Computed values

Task: estimate the HSE06 on r2SCAN geometries result for an O atom (bonded to 1 In, 2 Ga and 1 Zn; 3.28 Å from the defect) at an O vacancy (charge 0; the missing O was bonded to 1 In, 1 Ga and 1 Zn; nearest metals Ga at 1.8 Å, In at 2.1 Å, Zn at 2.4 Å, Ga at 2.8 Å and Ga at 3.2 Å) in amorphous form of InGaZnO₄ (remark: such values missed their lab check; a learned potential made the glass; it may ionize in a larger cell; the sign means little, as η is near 1).
Answer: C_Q (e²qQ/h) of ¹⁷O 1.55 MHz